Relaxed structures from a DFT study of NH2NH adsorbed on Rh(211) precovered with 1.7 (MeCp) per nm²

They can include metastable forms and reference structures, such as a clean host or a free molecule. Learned potentials proposed many of the starting structures, and made any amorphous part.

A slab (C18H24N2Rh120), relaxed in rev-vdW-DF2 with the first 60 atoms held:
164
Lattice="13.4753 0 0 -2.6951 13.2031 0 0 0 25" pbc="T T F"
Rh 6.738 0 6
Rh -0.27 1.32 6
Rh 6.199 2.641 6
Rh -0.808 3.961 6
Rh 5.66 5.281 6
Rh -1.347 6.601 6
Rh 5.121 7.922 6
Rh -1.887 9.242 6
Rh 4.582 10.562 6
Rh -2.426 11.883 6
Rh 2.156 0.44 6.778
Rh 8.624 1.76 6.778
Rh 1.617 3.081 6.778
Rh 8.085 4.401 6.778
Rh 1.078 5.721 6.778
Rh 7.546 7.042 6.778
Rh 0.539 8.362 6.778
Rh 7.007 9.682 6.778
Rh 0 11.002 6.778
Rh 6.468 12.323 6.778
Rh 11.05 0.88 7.556
Rh 4.043 2.2 7.556
Rh 10.511 3.521 7.556
Rh 3.504 4.841 7.556
Rh 9.972 6.161 7.556
Rh 2.965 7.482 7.556
Rh 9.433 8.802 7.556
Rh 2.426 10.122 7.556
Rh 8.894 11.443 7.556
Rh 1.887 12.763 7.556
Rh 0 0 8.334
Rh 6.468 1.32 8.334
Rh -0.539 2.641 8.334
Rh 5.929 3.961 8.334
Rh -1.078 5.281 8.334
Rh 5.39 6.601 8.334
Rh -1.617 7.922 8.334
Rh 4.851 9.242 8.334
Rh -2.156 10.562 8.334
Rh 4.312 11.883 8.334
Rh 8.894 0.44 9.112
Rh 1.887 1.76 9.112
Rh 8.355 3.081 9.112
Rh 1.347 4.401 9.112
Rh 7.816 5.721 9.112
Rh 0.808 7.042 9.112
Rh 7.277 8.362 9.112
Rh 0.27 9.682 9.112
Rh 6.738 11.002 9.112
Rh -0.269 12.323 9.112
Rh 4.312 0.88 9.89
Rh 10.78 2.2 9.89
Rh 3.773 3.521 9.89
Rh 10.241 4.841 9.89
Rh 3.234 6.161 9.89
Rh 9.702 7.482 9.89
Rh 2.695 8.802 9.89
Rh 9.163 10.122 9.89
Rh 2.156 11.443 9.89
Rh 8.624 12.763 9.89
Rh 5.645 5.277 10.65
Rh 13.187 1.316 10.661
Rh 6.185 2.633 10.65
Rh 12.648 3.957 10.659
Rh 12.109 6.603 10.663
Rh 5.1 7.928 10.66
Rh 11.575 9.241 10.662
Rh 4.567 10.561 10.663
Rh 11.041 11.877 10.661
Rh 4.027 13.199 10.668
Rh 2.136 0.429 11.4
Rh 8.601 1.756 11.425
Rh 1.597 3.075 11.388
Rh 8.062 4.381 11.416
Rh 1.057 5.729 11.394
Rh 7.516 7.038 11.4
Rh 0.514 8.367 11.424
Rh 6.99 9.701 11.423
Rh -0.012 10.987 11.418
Rh 6.455 12.311 11.425
Rh 11.048 0.885 12.21
Rh 4.04 2.208 12.193
Rh 10.509 3.515 12.186
Rh 3.499 4.851 12.171
Rh 9.981 6.15 12.192
Rh 2.965 7.496 12.223
Rh 9.433 8.817 12.193
Rh 2.425 10.113 12.198
Rh 8.898 11.447 12.186
Rh 1.892 12.755 12.201
Rh 13.472 0.009 13.028
Rh 6.461 1.322 13.037
Rh -0.54 2.642 13.044
Rh 5.919 3.955 13.012
Rh -1.077 5.273 13.034
Rh 5.373 6.608 13.01
Rh 11.851 7.928 13.043
Rh 4.844 9.246 13.025
Rh -2.157 10.573 13.038
Rh 4.309 11.872 13.023
Rh 8.866 0.428 13.668
Rh 1.864 1.773 13.695
Rh 1.303 4.383 13.686
Rh 7.782 5.739 13.675
Rh 0.792 7.003 13.681
Rh 7.253 8.325 13.671
Rh -0.295 12.355 13.681
Rh 8.283 3.091 13.83
Rh 0.213 9.676 13.832
Rh 6.684 10.977 13.902
Rh 4.248 0.908 14.413
Rh 9.646 7.465 14.399
Rh 8.621 12.745 14.438
Rh 10.7 2.192 14.464
Rh 3.745 3.503 14.468
Rh 10.168 4.848 14.462
Rh 3.201 6.109 14.47
Rh 2.619 8.765 14.499
Rh 9.12 10.073 14.478
Rh 2.095 11.454 14.465
H 5.858 5.243 15.759
C 8.408 3.193 15.988
N 3.917 4.896 15.961
C 0.363 9.756 15.991
C 6.663 10.209 15.985
C 6.615 11.639 16.032
H 5.796 9.554 16.091
C 9.439 2.168 16.247
H 5.699 12.213 16.183
H 7.366 3.023 16.284
C 9.068 4.488 16.281
H 0.307 6.894 16.277
C 1.414 8.755 16.321
H -0.677 9.555 16.279
C 8.04 9.792 16.318
C 0.966 11.081 16.265
C 7.967 12.148 16.347
H 9.173 1.151 16.53
N 5.198 5.147 16.547
C 8.834 10.974 16.538
H 0.37 11.95 16.548
C 10.684 2.814 16.553
C 10.458 4.265 16.58
H 8.51 5.372 16.599
C 2.635 9.466 16.591
C 2.358 10.902 16.57
H 3.258 4.73 16.73
H 8.266 8.815 16.752
C 1.034 7.429 16.914
H 10.784 11.816 16.922
H 11.542 2.35 17.044
H 12.421 5.057 16.951
H 5.169 6.057 17.027
H 1.91 6.778 17.048
H 3.002 11.643 17.046
H 8.107 13.031 16.981
H 11.114 6.255 17.108
H 3.497 9.037 17.105
C 11.385 5.205 17.291
H 10.656 10.071 17.256
C 10.119 11.029 17.309
H 0.559 7.588 17.901
H 11.358 5.021 18.381
H 9.916 11.249 18.374

A slab (C18H24N2Rh120), relaxed in rev-vdW-DF2 with the first 60 atoms held:
164
Lattice="13.4753 0 0 -2.6951 13.2031 0 0 0 25" pbc="T T F"
Rh 6.738 0 6
Rh -0.27 1.32 6
Rh 6.199 2.641 6
Rh -0.808 3.961 6
Rh 5.66 5.281 6
Rh -1.347 6.601 6
Rh 5.121 7.922 6
Rh -1.887 9.242 6
Rh 4.582 10.562 6
Rh -2.426 11.883 6
Rh 2.156 0.44 6.778
Rh 8.624 1.76 6.778
Rh 1.617 3.081 6.778
Rh 8.085 4.401 6.778
Rh 1.078 5.721 6.778
Rh 7.546 7.042 6.778
Rh 0.539 8.362 6.778
Rh 7.007 9.682 6.778
Rh 0 11.002 6.778
Rh 6.468 12.323 6.778
Rh 11.05 0.88 7.556
Rh 4.043 2.2 7.556
Rh 10.511 3.521 7.556
Rh 3.504 4.841 7.556
Rh 9.972 6.161 7.556
Rh 2.965 7.482 7.556
Rh 9.433 8.802 7.556
Rh 2.426 10.122 7.556
Rh 8.894 11.443 7.556
Rh 1.887 12.763 7.556
Rh 0 0 8.334
Rh 6.468 1.32 8.334
Rh -0.539 2.641 8.334
Rh 5.929 3.961 8.334
Rh -1.078 5.281 8.334
Rh 5.39 6.601 8.334
Rh -1.617 7.922 8.334
Rh 4.851 9.242 8.334
Rh -2.156 10.562 8.334
Rh 4.312 11.883 8.334
Rh 8.894 0.44 9.112
Rh 1.887 1.76 9.112
Rh 8.355 3.081 9.112
Rh 1.347 4.401 9.112
Rh 7.816 5.721 9.112
Rh 0.808 7.042 9.112
Rh 7.277 8.362 9.112
Rh 0.27 9.682 9.112
Rh 6.738 11.002 9.112
Rh -0.269 12.323 9.112
Rh 4.312 0.88 9.89
Rh 10.78 2.2 9.89
Rh 3.773 3.521 9.89
Rh 10.241 4.841 9.89
Rh 3.234 6.161 9.89
Rh 9.702 7.482 9.89
Rh 2.695 8.802 9.89
Rh 9.163 10.122 9.89
Rh 2.156 11.443 9.89
Rh 8.624 12.763 9.89
Rh 5.641 5.27 10.646
Rh 5.098 7.935 10.641
Rh 6.724 0.002 10.667
Rh 13.185 1.313 10.659
Rh 6.176 2.652 10.693
Rh 12.648 3.956 10.656
Rh 12.11 6.602 10.663
Rh 11.576 9.238 10.659
Rh 4.57 10.567 10.662
Rh 11.042 11.874 10.658
Rh 2.131 0.421 11.398
Rh 8.595 1.761 11.428
Rh 1.599 3.075 11.386
Rh 8.049 4.377 11.437
Rh 1.063 5.724 11.392
Rh 7.515 7.038 11.394
Rh 0.515 8.363 11.427
Rh 6.992 9.704 11.422
Rh -0.014 10.981 11.417
Rh 6.453 12.313 11.426
Rh 11.045 0.886 12.205
Rh 4.031 2.176 12.175
Rh 10.51 3.514 12.186
Rh 3.499 4.853 12.168
Rh 9.987 6.151 12.188
Rh 2.967 7.503 12.213
Rh 9.435 8.816 12.186
Rh 2.423 10.119 12.194
Rh 8.893 11.442 12.182
Rh 1.898 12.739 12.196
Rh 5.383 6.634 12.933
Rh 6.462 1.323 13.043
Rh -0.536 2.644 13.023
Rh -1.074 5.281 13.024
Rh 11.854 7.929 13.035
Rh 4.848 9.257 13.022
Rh -2.155 10.562 13.039
Rh 4.31 11.878 13.027
Rh 10.755 13.186 13.014
Rh 5.936 3.999 13.217
Rh 8.873 0.432 13.674
Rh 1.839 1.74 13.69
Rh 1.304 4.388 13.687
Rh 7.823 5.77 13.677
Rh 0.825 6.99 13.679
Rh 7.261 8.334 13.672
Rh -0.309 12.342 13.675
Rh 0.217 9.664 13.837
Rh 8.329 3.07 13.86
Rh 6.683 10.979 13.908
Rh 4.227 0.871 14.406
Rh 3.601 3.443 14.429
Rh 9.665 7.475 14.399
Rh 8.624 12.738 14.436
Rh 10.745 2.187 14.461
Rh 10.196 4.851 14.464
Rh 3.26 6.131 14.472
Rh 2.629 8.773 14.495
Rh 9.122 10.076 14.479
Rh 2.089 11.45 14.468
N 5.304 4.216 15.19
H 5.773 6.192 15.488
N 4.974 5.551 15.676
H 5.841 3.703 15.898
C 8.515 3.146 16.016
C 0.374 9.726 15.997
C 6.66 10.224 15.989
C 6.648 11.655 16.045
H 5.777 9.593 16.101
H 0.331 6.88 16.248
H 5.747 12.252 16.2
C 9.581 2.153 16.276
C 9.138 4.465 16.297
C 1.437 8.734 16.317
H -0.663 9.514 16.287
C 8.029 9.773 16.315
C 0.965 11.056 16.27
H 7.507 2.918 16.388
C 8.013 12.129 16.356
C 10.809 2.842 16.547
C 8.852 10.932 16.54
H 9.345 1.138 16.588
C 10.539 4.285 16.574
H 8.561 5.336 16.617
C 2.652 9.457 16.585
C 2.36 10.891 16.569
H 0.362 11.92 16.552
H 4.767 5.509 16.683
H 8.235 8.785 16.733
H -0.99 5.119 16.93
C 1.079 7.39 16.88
H 10.821 11.725 16.925
H 11.699 2.408 17.007
H 1.955 6.728 16.959
H 2.999 11.636 17.046
H 8.181 13.005 16.994
H 11.156 6.294 17.079
H 3.52 9.035 17.097
C 11.448 5.251 17.271
H 10.651 9.984 17.257
C 10.138 10.954 17.312
H 0.637 7.511 17.888
H 11.429 5.078 18.364
H 9.941 11.178 18.377

A slab (C18H24N2Rh120), relaxed in rev-vdW-DF2 with the first 60 atoms held:
164
Lattice="13.4753 0 0 -2.6951 13.2031 0 0 0 25" pbc="T T F"
Rh 6.738 0 6
Rh -0.27 1.32 6
Rh 6.199 2.641 6
Rh -0.808 3.961 6
Rh 5.66 5.281 6
Rh -1.347 6.601 6
Rh 5.121 7.922 6
Rh -1.887 9.242 6
Rh 4.582 10.562 6
Rh -2.426 11.883 6
Rh 2.156 0.44 6.778
Rh 8.624 1.76 6.778
Rh 1.617 3.081 6.778
Rh 8.085 4.401 6.778
Rh 1.078 5.721 6.778
Rh 7.546 7.042 6.778
Rh 0.539 8.362 6.778
Rh 7.007 9.682 6.778
Rh 0 11.002 6.778
Rh 6.468 12.323 6.778
Rh 11.05 0.88 7.556
Rh 4.043 2.2 7.556
Rh 10.511 3.521 7.556
Rh 3.504 4.841 7.556
Rh 9.972 6.161 7.556
Rh 2.965 7.482 7.556
Rh 9.433 8.802 7.556
Rh 2.426 10.122 7.556
Rh 8.894 11.443 7.556
Rh 1.887 12.763 7.556
Rh 0 0 8.334
Rh 6.468 1.32 8.334
Rh -0.539 2.641 8.334
Rh 5.929 3.961 8.334
Rh -1.078 5.281 8.334
Rh 5.39 6.601 8.334
Rh -1.617 7.922 8.334
Rh 4.851 9.242 8.334
Rh -2.156 10.562 8.334
Rh 4.312 11.883 8.334
Rh 8.894 0.44 9.112
Rh 1.887 1.76 9.112
Rh 8.355 3.081 9.112
Rh 1.347 4.401 9.112
Rh 7.816 5.721 9.112
Rh 0.808 7.042 9.112
Rh 7.277 8.362 9.112
Rh 0.27 9.682 9.112
Rh 6.738 11.002 9.112
Rh -0.269 12.323 9.112
Rh 4.312 0.88 9.89
Rh 10.78 2.2 9.89
Rh 3.773 3.521 9.89
Rh 10.241 4.841 9.89
Rh 3.234 6.161 9.89
Rh 9.702 7.482 9.89
Rh 2.695 8.802 9.89
Rh 9.163 10.122 9.89
Rh 2.156 11.443 9.89
Rh 8.624 12.763 9.89
Rh 5.644 5.274 10.649
Rh 5.101 7.927 10.649
Rh 6.729 0.001 10.664
Rh 13.191 1.311 10.669
Rh 6.183 2.631 10.658
Rh 12.648 3.954 10.658
Rh 12.107 6.599 10.656
Rh 11.57 9.245 10.665
Rh 4.567 10.563 10.656
Rh 11.044 11.881 10.662
Rh 2.143 0.42 11.433
Rh 8.609 1.758 11.425
Rh 1.603 3.064 11.396
Rh 8.063 4.379 11.417
Rh 1.056 5.715 11.386
Rh 7.514 7.036 11.4
Rh 0.509 8.365 11.402
Rh 6.979 9.699 11.427
Rh -0.019 11.015 11.429
Rh 6.455 12.313 11.426
Rh 11.053 0.884 12.217
Rh 4.046 2.188 12.232
Rh 10.511 3.514 12.187
Rh 3.502 4.835 12.172
Rh 9.977 6.152 12.19
Rh 2.962 7.477 12.185
Rh 9.43 8.816 12.194
Rh 2.418 10.137 12.2
Rh 8.897 11.445 12.19
Rh 1.89 12.772 12.188
Rh 13.47 0 13.03
Rh 6.467 1.321 13.039
Rh 12.932 2.65 13.04
Rh 5.922 3.953 13.015
Rh -1.074 5.281 13.034
Rh 5.37 6.603 13.007
Rh 11.85 7.916 13.036
Rh 4.831 9.241 13.019
Rh 11.31 10.565 13.031
Rh 4.305 11.885 13.016
Rh 8.868 0.433 13.669
Rh 1.856 1.792 13.683
Rh 1.299 4.4 13.686
Rh 7.781 5.737 13.675
Rh 0.788 7.023 13.693
Rh 7.247 8.323 13.667
Rh 0.254 9.641 13.681
Rh 8.288 3.09 13.844
Rh 6.672 10.979 13.882
Rh -0.316 12.314 13.887
Rh 9.644 7.466 14.397
Rh 2.641 8.743 14.412
Rh 2.156 11.405 14.443
Rh 4.276 0.907 14.485
Rh 10.71 2.193 14.468
Rh 3.727 3.551 14.461
Rh 10.172 4.852 14.455
Rh 3.191 6.161 14.475
Rh 9.098 10.07 14.498
Rh 8.615 12.735 14.452
H 5.833 5.249 15.789
C 6.566 10.219 15.944
C 8.443 3.199 16.005
N 3.881 4.95 15.963
H 5.671 9.602 16.039
C -0.201 11.551 15.991
C 6.578 11.65 16.008
C -0.53 12.944 15.995
H 1.158 0.142 16.137
H -0.919 10.739 16.107
H 5.683 12.26 16.146
C 9.486 2.185 16.266
H 7.404 3.022 16.31
C 9.093 4.502 16.286
C 7.92 9.744 16.292
C 1.23 11.409 16.319
C 3.375 0.521 16.361
C 7.942 12.102 16.352
C 1.763 12.754 16.477
H 9.233 1.17 16.566
C 10.727 2.847 16.552
C 10.489 4.297 16.571
N 5.159 5.167 16.567
H 8.53 5.384 16.6
C 8.752 10.887 16.56
H 3.204 4.82 16.723
H 8.1 8.75 16.707
H -1.038 5.175 16.847
H 2.476 2.398 16.919
H 1.608 10.548 16.877
H 11.595 2.394 17.037
H 2.7 12.973 16.989
H 8.103 12.972 17.001
H 5.145 6.075 17.052
H 11.088 6.3 17.11
H 10.636 11.715 17.21
C 3.257 1.71 17.28
C 11.417 5.26 17.251
H 10.541 9.938 17.31
H 4.203 2.266 17.358
C 9.97 10.87 17.432
H 2.972 1.373 18.295
H 11.461 5.051 18.336
H 9.674 10.949 18.495
